Computed values

formula	symmetry	system	theory	mean electron effective mass [electron masses]
Tl₂LiBiCl₆	P4/mmm, No. 123	-	DFT-PBEsol	0.19
Hf₃Si₃N₈	P31c, No. 159	cell parameters taken from Ge₃Si₃N₈	DFT-PBEsol	1.15
Hf₂SiN₄	I-42d, No. 122	cell parameters taken from Ge₂SiN₄	DFT-PBE	0.37
Al₄TeSe₂S	-	two-dimensional structure	GLLB-SC	0.50